Simulation summary

Within PBE0@PBE, BeZnSeTe (space group P3m1) (+0.75% biaxial strain in the (0001) plane) is found to have a theoretical minimum direct band gap of 2.736 eV.
strontium orthoplumbate (space group Pbam) (+0.75% uniaxial strain along [100]) was studied in GGA-PBEsol, where its strain energy equals 0.340 meV per atom and its uniaxial tensile stress (negative in compression) equals 1.076 GPa.
CaRh2 (space group Fd-3m) (at 10 GPa) was studied in GGA-PBE (remark: without LO-TO splitting), where its highest phonon wavenumber at q = 0 (without LO–TO splitting) equals 297 cm⁻¹.
Within GGA-PBEsol, titanium (space group Im-3m) is found to have a D(E) averaged from about 0.2 eV below to about 0.2 eV above EF of 2.143 states/eV per atom and a Fermi-surface average of vF of 3.135 10⁵ m/s.
ZrHf3S7Se (space group Cm) was studied in PBE+D3(BJ), where its shortest center-to-vertex distance in the Zr coordination polyhedron equals 2.542 Å and its maximum distance from Zr to its first-shell neighbors equals 2.680 Å.
Within AM05, Zn2RbBO3H2 (space group R32) (on the lattice of RbZn2BO3F2) is found to have an electron effective mass of 0.64 m0.
Within r2SCAN+rVV10, VWSeTe3 (space group P3m1) (remark: doubtful: it includes the strain energy of another functional's geometry) is found to have a formation enthalpy of -0.34 eV per atom.
In2Al5P7 (indium aluminum phosphide) (space group R3m) was studied in GGA-PBE, where its theoretical energy band gap equals 1.16 eV.
Within PET-MAD-S 1.6 (machine-learned potential), In2GaSc3N6 (space group Cm) is found to have a modulus of rigidity (Hill average) of 39.43 GPa, a VRH Young's modulus of 105.8 GPa, a Voigt-Reuss-Hill Poisson ratio ν_VRH of 0.342, a longitudinal wave speed cL in a polycrystal of 5.686 km/s, a transverse elastic wave velocity in the polycrystal of 2.788 km/s and a ΘD (elastic) of 385.5 K.
InGaCuO4 (indium gallium copper oxide) (space group R3m) (+2% uniaxial strain along [0001]) was studied in GGA-PBEsol, where its D(E) averaged from about 0.2 eV below to about 0.2 eV above EF equals 0.388 states/eV per atom, its spin polarisation in the vicinity of the Fermi level equals -79.76 %, its largest local spin magnetic moment μ_spin equals 0.607 Bohr magnetons, its strain energy equals 1.743 meV per atom and its uniaxial tensile stress (negative in compression) equals 2.118 GPa.
indium monoiodide (space group Cmcm) was studied in PBE0, where its theoretical minimum direct band gap equals 2.476 eV.
Within LDA (VWN), InWO3 (indium tungsten oxide) (space group Pm-3m) (started as Pm-3m) (remark: doubtful) is found to have a D(E) averaged from about 0.4 eV below to about 0.4 eV above EF of 0.245 states/eV per atom.
PtCuAl intermetallic (space group I4mm) (at 9 GPa) was studied in r²SCAN, where its D(E) averaged from about 0.2 eV below to about 0.2 eV above EF equals 0.326 states/eV per atom and its Fermi-surface average of vF equals 8.869 10⁵ m/s.
Within HSE06@PBE, Sn2ZrS6 (tin zirconium sulfide) (space group P-3m1) is found to have a theoretical energy band gap of 1.86 eV.
Within PBE+D3(BJ), MgN2 (magnesium nitride) (space group I4/mmm) is found to have a V/N of 9.7 Å³ per atom.
A two-dimensional structure of AgNbCl6 (silver niobium chloride) (on the lattice of NaNbCl6) was studied in GGA-PBEsol, where its mean nearest-neighbour distance equals 2.368 Å, its thickness between the outermost atoms equals 9.139 Å and its average of the 8 shortest interatomic distances from the Ag site equals 3.117 Å.
Within MS2, a two-dimensional structure of WZrS4 (tungsten zirconium sulfide) is found to have a work function Φ of 6.21 eV.
Within GGA-PBEsol, Pt2Ni2SiGe3 (space group Pm) is found to have a formation enthalpy of -0.48 eV per atom.
Within PET-OMat-S (machine-learned potential), Nb3WO8 (niobium tungsten oxide) (space group Immm) is found to have a wavenumber of the lowest-lying optical phonon at the Brillouin zone centre (negative if imaginary) of 55.33 cm⁻¹.
SnGe3SeSTe2 (space group Pm) was studied in GLLB-SC, where its theoretical minimum direct band gap equals 1.337 eV.
hexagonal cadmium monosulfide (+6.75% shear strain between [11-20] and [0001]) was studied in LDA, where its theoretical minimum direct band gap equals 0.929 eV. In experiments on unstrained CdS (P63mc), the band gap is 2.42 eV (bulk).
SnSi2O6 (space group C2/c) (+1% biaxial strain in the (100) plane, other dimensions held) was studied in GLLB-SC, where its theoretical minimum direct band gap equals 6.033 eV.
AuCoSn2 intermetallic (space group P3m1) was studied in optB88-vdW (remark: doubtful: it includes the strain energy of another functional's geometry), where its formation enthalpy equals -0.11 eV per atom.
Li3Ga intermetallic (space group Fm-3m) (on the lattice of Li3Ag) was studied in PBE+D3 (remark: without LO-TO splitting), where its highest phonon wavenumber at q = 0 (without LO–TO splitting) equals 396 cm⁻¹.
Within MACE-MPA-0 (machine-learned potential), Mg2Pt3O8 (space group R-3m) (+3% biaxial strain in the (10-10) plane, other dimensions held) is found to have a strain energy of 17.15 meV per atom and a ⟨σ∥⟩ (tension positive) of 7.162 GPa.
Within LDA, SrCaF4 (space group Fd-3m) is found to have a formation enthalpy of -4.38 eV per atom.
TaNbCo6 intermetallic (space group P-6m2) (+1.5% uniaxial strain along [11-20]) was studied in rSCAN, where its theoretical energy band gap equals 0.00 eV.
alpha-MgH2 (space group P42/mnm) was studied in GLLB-SC, where its electron effective mass equals 0.58 m0.
Within LDA, Ti3InN4 (titanium indium nitride) (space group Pm-3m) is found to have a D(E) averaged from about 0.2 eV below to about 0.2 eV above EF of 0.470 states/eV per atom.
Within PET-OMat-S (machine-learned potential), CoZnO2 (space group P3m1) (-2% biaxial strain in the (0001) plane) (remark: not the ground state) is found to have a strain energy of 6.348 meV per atom and a ⟨σ∥⟩ (tension positive) of -3.914 GPa.
HfVO4 (space group P-421m) (spins alternating (100) planes) was studied in GGA-PBEsol, where its mass density equals 7.394 g/cm^3 and its mean nearest-neighbour distance equals 1.932 Å.
manganese bismuthide (space group P63/mmc) (no spin) was studied in r²SCAN, where its D(E) averaged from about 0.4 eV below to about 0.4 eV above EF equals 1.031 states/eV per atom.